Computed values

alpha-Al2O3 (R-3c), Re on Al's site, net spin 2 μB at charge +2 and 3 μB at charge +1 | r2SCAN meta-GGA (remark: this method missed its lab check) | E(2+/+) - E_VBM 1.36 eV | E_CBM - E(2+/+) 5.79 eV
InSb (F-43m) with Zn on 6.25% of the In sites (9.0×10²⁰ cm⁻³), periodic array of neutral dopants, at the undoped r2SCAN+rVV10 lattice, no spin-orbit coupling | HSE06 on r2SCAN geometries (remark: this method missed its lab check) | calculated E_g(doped) − E_g(undoped), taken between host-like band edges -0.014 eV
reaction Co(acac)3* → Co(CH3C(O)CHC(CH2)O)(acac)2* + H* on Si-terminated CoSi2(111) precovered with 2.0 N(CH3)2 per nm², 1.49 nm² cell, acac: acetylacetonate | harmonic transition-state theory on RPBE//rev-vdW-DF2 (remark: may be too fast, as any rise to the separated fragments isn't counted) | log₁₀ of the reaction probability per gas-surface collision at 300 °C, without blocking by the layer -37.0
GaN(10-10) with 4.1 × 10¹⁴ HF cm⁻² adsorbed, terminated by one F on each top Ga and one H on each top N, reaction HF(g) → HF(surface, split or whole), 0.99 nm² surface cell | RPBE//r2SCAN+rVV10 (remark: not checked against measurements; a rebuilt layer, which a real surface needn't reach) | coverage-averaged reaction energy, 0 → this coverage -0.28 eV | mean reaction energy between 2.0 nm⁻² and this coverage -0.37 eV
dissociation of adsorbed AlH(CH3)2 into Al(CH3)2* and H* on Al-terminated RuAl(100) bearing 6.5 CH3 per nm², surface cell area 1.07 nm² | r2SCAN+rVV10//rev-vdW-DF2 (remark: the same calculation in rev-vdW-DF2 missed its lab check on clean surfaces' barriers; the barrier may be too high, as the path starts above the reactants' lowest state; the layer rearranges into a higher form than its reference, and a lower one may exist) | activation energy from the adsorbed reactant 1.56 eV | apparent activation energy relative to the gas-phase reactant -0.03 eV | coverage-induced shift of the transition-state energy from its clean-surface value, both relative to the gas phase 0.93 eV
hafnon (HfO4Si), Cd on the Si site (Cd_{Si}) | r2SCAN with HSE06 band edges (remark: a further charge may be stable) | highest thermodynamically stable charge state 2 e | lowest stable charge state q -4 e
Pt (Fm-3m, cubic), substitutional As on the Pt site at the maximum of the generalized stacking fault energy (GSFE) curve for 1/6[11-2] slip on the (111) plane | RPBE on r2SCAN geometries (remark: not checked against measurements) | E_seg at the site nearest the fault plane, negative for binding -0.159 eV
an extra C atom in amorphous Ta50N32O18, mean over cells, no tunneling | RPBE + harmonic transition-state theory on rescaled r2SCAN geometries and vibrations (remark: not checked against measurements; a most stable site has a host atom moved to another place, and a lower one may have been missed; a cell of the glass isn't fully settled; the settled glass's own saddles weren't calculated, which makes the barrier unsure; leaves out a cell with no converged saddle; for H in metallic glasses such barriers are mostly above the measured ones; a learned potential made the glass; may be off by several orders of magnitude) | lg(D/(m²·s⁻¹)) at 25 °C -63.7 | lg(D/(m²·s⁻¹)) at 100 °C -52.2 | lg(D/(m²·s⁻¹)) at 400 °C -31.8
Sr-doped, O-deficient Pca2_1 Hf0.5Zr0.5O2 with Sr on 3.12% of cation sites and O vacancies on 1.56% (charge-compensating) plus 1.56% (uncompensated) of the O sites, stress-free, Zr16Hf15SrO62 SQS supercell, one configuration | r2SCAN+rVV10 (remark: not checked against measurements) | calculated E_g (counting any defect levels) 1.67 eV
anatase O2Ti, Gd on the Ti site (Gd_{Ti}), chemical potentials referenced to the elemental phases | HSE06 hybrid DFT (remark: a hybrid suits this metal reservoir poorly; the guest's 4f shell is frozen; not checked against measurements) | E_form (E_F at midgap) 2.15 eV | favoured charge state with the Fermi energy at the middle of the band gap -1 e | ΔE_f(q = +2) with the Fermi energy at the VBM 0.75 eV | ΔE_f(q = +1) with the Fermi energy at the VBM 1.64 eV | ΔE_f(q = -1) with the Fermi energy at the VBM 3.99 eV
EtSH adsorbed on a free monolayer of MoSe2, molecularly adsorbed at 0.66 per nm² | RPBE-D3//r2SCAN+rVV10 (remark: not checked against measurements) | ΔE_ads (negative means binding) -0.39 eV
a-InZnO (In:Zn = 2:1), O atom (bonded to 3 In and 1 Zn at 1.94 to 2.22 Å), pristine, quenched model 4 | LAK on r2SCAN geometries (remark: such values missed their lab check; a learned potential made the glass) | ¹⁷O NMR quadrupolar coupling parameter C_Q -2.53 MHz
zircon (O4SiZr), La-La pair (La_{Zr}–La_{Zr}), charge +2, spin 2, about C2 symmetry, nucleus: O with 1 Si at 1.67 Å and 2 Zr at 2.24 to 2.32 Å, 5.67 Å from the atom with the most spin, mean of 2 alike | DD-PBE0 on HSE06 geometries (remark: the defect's images may have set the spin's place) | a_iso(¹⁷O) -14.7 MHz | uniaxial hyperfine constant b of the oxygen-17 nucleus (A∥ = a + 2b) -16.8 MHz | nuclear quadrupole coupling constant of ¹⁷O -5.37 MHz | Voronoi spin population of the atom 0.408 electrons
wurtzite AlN with substitutional Hf (2.08% of cations) and substitutional C (2.08% of anions), zero stress, one Al47HfCN47 SQS supercell, coherent switching path through the planar layered-hexagonal structure | r2SCAN+rVV10 | transition-state volume per cation 19.83 Å3 | lattice parameter ratio c/a of the transition-state structure 1.304 | calculated E_g (at the transition state) 3.77 eV
dissociation of adsorbed HCOOH into adsorbed HCO and adsorbed OH on Ru(0001) bearing 1.3 1,3-cyclohexadiene molecules per nm², 1.59 nm² cell, chd: 1,3-cyclohexadiene | r2SCAN+rVV10//rev-vdW-DF2 (remark: the same calculation in rev-vdW-DF2 missed its lab check on clean surfaces' barriers; the search may have missed a lower arrangement of the layer; the clean surface's cell may differ in width) | coverage-induced shift of the transition-state energy from its clean-surface value, both relative to the gas phase 0.00 eV
amorphous HfO2 with a surface OH density of 6.7 nm⁻², B atom (bonded to 3 H, and to O of the surface) of intact adsorbed BH3, areal coverage of 0.84 per square nanometer | PBEsol ΔSCF on r2SCAN+rVV10 geometries (remark: its lab check passed, but had no case like this; one small patch, and a learned potential made the glass) | B 1s binding energy (referenced to the vacuum level of the adsorbate-free surface, calibrated to one measured line) 194.15 eV
clean a-InGaZnO4 slab, N atom (in C8H24N4Ta; bonded to 2 C and Ta; N-C 1.45 to 1.46 Å, N-Ta 2.00 Å; one of 2 alike) of the adsorbed product of the step Ta(NMe2)5 → Ta(NMe2)4* + NMe2*, areal coverage of 0.86 per square nanometer | r2SCAN ΔSCF on r2SCAN+rVV10 geometries (remark: not checked against measurements; one small patch, and a learned potential made the glass; the product may have lower forms) | shift of the N 1s binding energy relative to N bonded to 2 C and Ta in gaseous Ta(NMe2)5, mean over 5 alike atoms 1.06 eV | initial-state term of the N 1s BE shift, ref. N bonded to 2 C and Ta in gaseous Ta(NMe2)5 (average of 5 such atoms) 1.96 eV | final-state (screening) part of the N 1s shift relative to N bonded to 2 C and Ta in gaseous Ta(NMe2)5, a mean over 5 such atoms -0.90 eV
the reaction AlH3(N(CH3)3)* → AlH2(N(CH3)3)* + H* on Al/Co-terminated CoAl(110) precovered with 14.3 Al per nm², 0.91 nm² cell | harmonic transition-state theory on optB88-vdW//rev-vdW-DF2 (remark: the same calculation in rev-vdW-DF2 missed its lab check on clean surfaces' barriers; the barrier may be too high, as the path starts above the reactants' lowest state; may be too fast, as any rise to the separated fragments isn't counted) | log10 of the forward rate coefficient in s⁻¹ at 200 °C 8.7 | log10 of the forward rate coefficient in s⁻¹ at 300 °C 9.6 | log10 of the forward rate coefficient in s⁻¹ at 400 °C 10.3 | log10 of the fraction of gas-phase collisions with the surface that lead to reaction at 300 °C 0.0
reaction Ir(EtCp)(chd)* → Ir(cyclo[CH2CHCHCHCHCH])(EtCp)* + H* on Ir(100), chd: 1,3-cyclohexadiene | harmonic transition-state theory on rev-vdW-DF2 (remark: this method missed its lab check on barriers; an adsorbate's ring lies on the surface, and has nearly left its metal) | lg(k_rev/s⁻¹) at 300 °C, site-normalised, unit coverages -27.2
ordered Ga0.75Al0.25P (P-43m, cubic), interstitial W (W_{i}), alloy with ordered site occupancies | r2SCAN with HSE06 band edges (remark: a lower state may be missing) | ZPL (e⁻ capture at q = +1) 1.18 eV | reorganisation energy λ for electron capture by a centre of charge +1 0.14 eV | average phonon energy for electron capture in charge state +1 33 meV | Huang–Rhys factor (lower bound) for electron capture in the +1 charge state 4.1 | classical CC-diagram barrier to nonradiative electron trapping by a defect of charge +1 2.01 eV | emission bandwidth at 300 K for electron capture by a center of charge +1 0.21 eV
NH2/H-terminated Si(100)-(2×1) (one of each per dimer, all NH2 on one side of the row), etch step (*Si)2(*SiH)Si(NH2) + HF(g) + HF(g) → (*Si)2SiF(NH2) + *SiH2 + HF(g) (HF breaking the Si-Si dimer bond, with a second HF as the proton's relay), 1.18 nm² surface cell | transition-state theory on HSE06-D3(BJ)//r2SCAN+rVV10 with a ωB97M-V cluster correction (remark: r2SCAN+rVV10 missed its lab check on barriers; a higher saddle may lie on the way; the relay never takes the proton) | log10 of the forward rate constant (s⁻¹) at 25 °C, starting from the adsorbed reactant -19.0 | log10 of the forward rate constant (s⁻¹) at 250 °C, starting from the adsorbed reactant -4.6 | log10 of the forward rate constant (s⁻¹) at 600 °C, starting from the adsorbed reactant 3.2
a-SiO2 surface at a free OH coverage of 1.4 per nm², one impact of a neutral 25 eV Kr atom, incident along the normal, aimed at a point 0.1 Å from the highest Si atom, on a line that passes 1.28 Å from O at the top and 1.96 Å from H 0.1 Å above the top, slab at 0 K, depths below the host's highest atom, negative above it | r2SCAN molecular dynamics (remark: the total energy wasn't well conserved; one trajectory, not a mean; a learned potential made the glass) | rise in potential energy 121.3 fs into the simulation 13.77 eV | rise in potential energy 161.8 fs into the simulation 14.44 eV | rise in potential energy 203.2 fs into the simulation 13.93 eV | rise in potential energy 284 fs into the simulation 11.48 eV | rise in potential energy 324.5 fs into the simulation 10.34 eV | rise in potential energy 365 fs into the simulation 10.28 eV
MoN (molybdenum nitride) (Pnma, orthorhombic), Mg solute, chemical potentials bounded by the elemental phases or spontaneous vacancy formation, competing compounds not considered | optB86b-vdW on r2SCAN geometries (remark: the same calculation in r2SCAN missed its lab check; the perfect host can distort, which makes this less sure; this route is in doubt) | Q (V_Mo mechanism, equilibrium, Mo-rich, from the most stable site) 3.86 eV | equilibrium E_a for Mo-vacancy-assisted diffusion from the ground-state site, N-rich 2.79 eV
gaseous HfH3, name: hafnium trihydride | B2GP-PLYP-D3(BJ)//ωB97X-D3(BJ) (remark: this method's mean absolute error is over its lab check's limit; a ground state's spin is unsure) | AEA 0.49 eV